DFT results

Reacted RuO4 (split into Ru (on Ti) and 4 × O (on Ti)) on bare TiN(111), ending in Ti (coverage 1.08 per nm²) was studied in r2SCAN on r2SCAN+rVV10 geometries (remark: other products may be lower), where its electron work function (EWF) with adsorbate equals 4.42 eV.

Intact adsorbed InCp on clean (111) surface of copper (surface coverage 1.14 nm⁻²) was studied in r2SCAN on r2SCAN+rVV10 geometries, where its electron work function (EWF) with adsorbate equals 4.06 eV.

Within r2SCAN on r2SCAN+rVV10 geometries, the adsorbed product of the step Ta(NMe2)5 → Ta(NMe2)4* + NMe2* on clean (110) surface of tungsten (surface coverage 0.88 nm⁻²) (remark: the product may have lower forms) is found to have an electron work function (EWF) with adsorbate of 2.74 eV.

The adsorbed product of the step GaMe3 → GaMe2* + Me* on clean (111) surface of platinum (surface coverage 0.94 nm⁻²) was studied in r2SCAN on r2SCAN+rVV10 geometries (remark: the program warned about the relaxation's electronic state; the product may have lower forms), where its electron work function (EWF) with adsorbate equals 5.17 eV.

Within r2SCAN on r2SCAN+rVV10 geometries, reacted dicobalt hexacarbonyl tert-butylacetylene (split into C10H9Co2O4 (on Ir), 2 × CO (on Ir) and H (on Ir)) on bare Ir(111) (coverage 0.63 per nm²) (remark: other products may be lower) is found to have an electron work function (EWF) with adsorbate of 5.52 eV.